compound  symmetry  case  method  result
Ti3AlC  R-3m  P substituting for C, 1 in 7  GGA-PBEsol  near-Fermi-level density of states (DOS, window half-width ≈ 0.4 eV) 0.719 states/eV per atom
LuScSi2O7  C2  Cl substituting for O (site 3 of 4), 1 in 21  GGA-PBE  total spin magnetic moment of the cell 1 μ_B; largest atomic spin magnetic moment 0.299 μ_B